According to PBEsol on r²SCAN geometries, interstitial Os in Ta4N3 (I4/mmm) (vacancy-ordered rock-salt structure) (remark: not checked against measurements) has an Os defect formation energy (reference: elemental bulk Os) of 7.03 eV.
At the DFT (r2SCAN) level, scandium incorporated on the tantalum sublattice in Al1 C1 Ta2 (P6<sub>3</sub>/mmc) (remark: not checked against measurements) shows a Sc impurity formation energy, referenced to bulk Sc and bulk Ta of -0.52 eV.
According to RPBE on r²SCAN geometries, an interstitial silicon atom in vanadium(III) nitride (P-6m2) (remark: not checked against measurements) has a Si defect formation energy (reference: elemental bulk Si) of 7.79 eV.
According to r²SCAN+rVV10 on rescaled r²SCAN geometries, one C atom captured by the Hf monovacancy in hafnium(III) nitride (Fm-3m) (C coordinated to 1 N, host N displaced off-site, vacancy formation energy included, C referenced to diamond and removed Hf to elemental Hf) (remark: not checked against measurements) has a solution energy without ZPE correction of 4.89 eV.
According to DFT (r2SCAN), a single extra Co atom in B- and P-containing silicate glass (BPSG) with 3 B and 2 P per 14 Si (defect charge +1, E<sub>F</sub> at mid-gap, mean over cells (lowest-energy site in each)) (remark: not checked against measurements; the glass is a bond-switching model) has a solution energy with respect to elemental bulk Co of 1.71 eV and a solution energy relative to a free cobalt atom of -2.92 eV.
At the RPBE on r²SCAN geometries level, platinum incorporated on the carbon sublattice in titanium carbosilicide (P6<sub>3</sub>/mmc) (remark: not checked against measurements) shows a Pt impurity formation energy, referenced to bulk Pt and diamond of 4.19 eV.
According to DD-PBE0 on r²SCAN geometries, an Al atom dissolved interstitially in amorphous GeSe (defect charge +2, E<sub>F</sub> at mid-gap, mean over cells (lowest-energy site in each)) (remark: not checked against measurements; a learned potential made the glass; charge or spin leaves the guest in some cells; an electronic state is unsure) has a solution energy relative to a free aluminum atom of -3.72 eV.
According to rev-vdW-DF2 on r²SCAN+rVV10 geometries, one CO molecule in amorphous As2Se3 (at one cell's lowest site, centred 3.26 Å from the nearest atom of the undisturbed glass, closest contact O to Se 3.35 Å) (remark: not checked against measurements; a learned potential made the glass) has a gas insertion energy E<sub>ins</sub> (w.r.t. the free gas, negative for binding) of -0.22 eV.